DFT results

## Al₄CuPtBa₂ (Amm2)
r2SCAN results
bare intraband plasma frequency ħω_p: 3.76 eV
lowest of the three principal unscreened plasma energies: 2.65 eV
lowest plasmon excitation energy: 11.14 eV
plasmonic quality factor −ε1/ε2 at 633 nm: 0.21
solar absorptance αs (opaque): 45 %
luminous transmittance of a 10 nm thick film: 39 %

## copper diselenide (C2/m)
r2SCAN results
bare intraband plasma frequency ħω_p: 4.07 eV
lowest of the three principal unscreened plasma energies: 1.67 eV
lowest plasmon excitation energy: 19.02 eV
solar absorptance αs (opaque): 56 %
luminous transmittance of a 10 nm thick film: 47 %
hyperbolic window width: 0.51 eV
lab value: CuSe2 (phase not stated): plasma energy 5.4 eV (approximate, free-carrier part with interband transitions removed, reflectivity Drude-oscillator fit)

## AuNb₄C₃ (P6₃/mmc)
r2SCAN results
bare intraband plasma frequency ħω_p: 3.81 eV
lowest of the three principal unscreened plasma energies: 2.59 eV
lowest plasmon excitation energy: 17.18 eV
plasmonic quality factor −ε1/ε2 at 633 nm: 0.12
solar absorptance αs (opaque): 40 %
luminous transmittance of a 10 nm thick film: 20 %

## Au₂PdCa₈ (C2/m)
r2SCAN results
bare intraband plasma frequency ħω_p: 2.47 eV
lowest of the three principal unscreened plasma energies: 2.18 eV
lowest plasmon excitation energy: 9.96 eV
plasmonic quality factor −ε1/ε2 at 633 nm: 1.3
solar absorptance αs (opaque): 31 %
luminous transmittance of a 10 nm thick film: 53 %

## Pd₁₂Mg₃Sc (P4/mmm)
r2SCAN results
bare intraband plasma frequency ħω_p: 4.72 eV
lowest of the three principal unscreened plasma energies: 4.33 eV
solar absorptance αs (opaque): 36 %
luminous transmittance of a 10 nm thick film: 21 %
hyperbolic window width: 0.00 eV
⟨ε2^inter⟩ (800–2500 nm): 29

## Cu3Co4O12 (Im-3)
r²SCAN+U results
bare intraband plasma frequency ħω_p: 1.53 eV
lowest plasmon excitation energy: 8.30 eV
solar absorptance αs (opaque): 68 %
luminous transmittance of a 10 nm thick film: 42 %
⟨ε2^inter⟩ (800–2500 nm): 6.0

## Sn₆Pd₅Mg₄ (R3m)
r2SCAN results
bare intraband plasma frequency ħω_p: 6.06 eV
lowest of the three principal unscreened plasma energies: 5.38 eV
lowest plasmon excitation energy: 14.16 eV
plasmonic quality factor −ε1/ε2 at 633 nm: 1.2
solar absorptance αs (opaque): 27 %
luminous transmittance of a 10 nm thick film: 44 %

## PdAg6Au (P-6m2)
r2SCAN results
bare intraband plasma frequency ħω_p: 6.91 eV
lowest of the three principal unscreened plasma energies: 6.58 eV
plasmonic quality factor −ε1/ε2 at 633 nm: 1.6
solar absorptance αs (opaque): 21 %
luminous transmittance of a 10 nm thick film: 43 %
hyperbolic window width: 0.00 eV